DFT results

wurtzite ZnO (P63mc), N on O's site next to a vacancy of Zn, charge -2, Cs symmetry by PBEsol at r2SCAN's lattice -> average N–Zn bond length over 3 bonds to the defect N 1.889 Å